Calculated properties

Formula & Space group & Case & Theory & Result \\
\hline
LaTaSi₃ (112̄0) surface & P6₃/mmc, No. 194 & d_slab = 12.4 Å & HSEsol+SOC & work function Φ 4.46 eV \\
Pd₅Ag₄ (100) surface & I4/mmm, No. 139 & d_slab = 4.2 Å & EAM (force field) & specific surface energy 1.50 J/m^2 \\